DFT results

Crystal & Symmetry & Method & Formation enthalpy [eV/atom] \\
\hline
TlAcF₆ & P2₁/m & PBEsol & -3.0 \\